DFT results

According to r²SCAN, trigonal Sr₃Ir₂H₁₂ [P-3m1] has an electron band mass of 0.90 m_e. At the r2SCAN+rVV10 level, rhombohedral ScInTeSe [R3m] shows a ⟨V_Bader⟩(Sc) of 11.4 Å³, a ⟨V_Bader⟩(In) of 28.8 Å³, a ⟨V_Bader⟩(Te) of 37.9 Å³ and a ⟨V_Bader⟩(Se) of 33.3 Å³. At the r²SCAN level, Cu3Zn [P63/mmc] shows an average net Bader charge per Cu atom of -0.08 e and an average net Bader charge per Zn atom of 0.23 e. According to r²SCAN, orthorhombic Ca₃RhSn [Fmmm] has a CIELAB lightness L* of 79, a CIELAB red-green coordinate a* of -2, a colour coordinate b* of 10 and a metric chroma C*ab of 10. At the r2SCAN shifted to the HSE06 gap level, orthorhombic Ag₃Br₂F [Cmc2₁] shows a refractive index for 589 nm light polarised parallel to the a-axis of 2.27, an index of refraction along b at a wavelength of 589 nm of 2.24 and a c-axis refractive index at 589 nm of 2.23. At the r²SCAN level, hexagonal AcIr₃Ge₂ [P6/mmm] shows an Ac 6d projected DOS at the Fermi level (states/eV per Ac atom) of 0.19, an Ac 5f projected DOS at the Fermi level (states/eV per Ac atom) of 0.032, an Ir 5d projected DOS at the Fermi level (states/eV per Ir atom) of 0.21, a Ge 4s projected DOS at the Fermi level (states/eV per Ge atom) of 0.028 and a Ge 4p projected DOS at the Fermi level (states/eV per Ge atom) of 0.12. According to r2SCAN+U, orthorhombic CdNiSnO₄ [Imma] has an electron effective mass along the c axis of 0.26 m_e, an electron effective mass along b of 0.26 m_e and a conduction-band effective mass along a of 0.27 m_e. According to r2SCAN+rVV10 shifted to the HSE06 gap, monoclinic AgNpCl₆ [C2/m] has a calculated onset energy in excess of the band gap Eg of 0.14 eV, a lowest photon energy with direct absorption coefficient α_dir ≥ 10 μm⁻¹ of 1.71 eV, an optical absorption coefficient for vertical transitions at a wavelength of 589 nm of 22 per μm and an ideal solar cell efficiency for a 0.5 μm thick absorber with direct absorption only of 12.8 %.